First-principles data

According to r²SCAN+rVV10, a TiN(100)/Ni2Si(001) junction has a work of interfacial separation of 2.26 J/m^2, a shortest interatomic distance across the interface of 1.86 angstrom and a contact potential difference Φ(TiN) − Φ(Ni2Si) of -1.85 eV.
At the r2SCAN meta-GGA level, N3Y2Zr [C2/m] shows an atomic volume of 13.6 Å³/atom.